When a (001) film of PtCu2 (about 11 Å thick, with Ni for the outermost Cu) is calculated with HSEsol (remark: doubtful), the workfunction is 5.5 eV. We ran r2SCAN meta-GGA on the neutral V_Ge defect in LiLuPdGe [F-43m] (32 atoms/cell) and found that its average nearest-neighbor outward relaxation at the defect site is 0.021 angstrom and its greatest distance moved by any host atom is 0.064 angstrom. When As substituting for Te in a sheet of MoSeTe (1 in 12) is calculated with HSE06 hybrid DFT (remark: doubtful), the workfunction is 5.2 eV. When the P_As defect (next to 4 Al) in GaAl3N2As2 [P3m1] (1 of 8 replaced) is calculated with DFT-LDA, the N(E) within ~0.4 eV of E_F is 0.111 states/eV per atom.